Computed values

| Compound | Space group | System | Method | Result |
|---|---|---|---|---|
| ordered Mg0.5Hg0.25Zn0.25S | Cm, No. 8 | in the unit cell of Mg2HgZnSe4 | PBE0@PBE | calculated lowest direct band-gap energy E_dir 2.873 eV |
| TaWMo2Ge4Si4 | Imm2 | - | MACE-MPA-0 (machine-learned potential) | average volume per atom 14.6 Å³ per atom |